Simulation summary

Formula, Symmetry, Functional, Result
Cr2Ru3Al, P4/mmm, WC, DOS within ~0.2 eV of EF 0.918 states/eV per atom; spin polarisation in the vicinity of the Fermi level 63.42 %; maximum spin magnetic moment on a single atom 1.395 Bohr magnetons; MCA energy (positive for easy-axis anisotropy) 0.023 meV per atom; uniaxial magnetocrystalline anisotropy constant Ku (positive for easy axis) 0.284 MJ/m³; μ_orb of the most magnetic element 0.019 Bohr magnetons
BaSr2AlO4F, I4/mcm, PBEsol+D3(BJ), calculated lowest direct bandgap 4.511 eV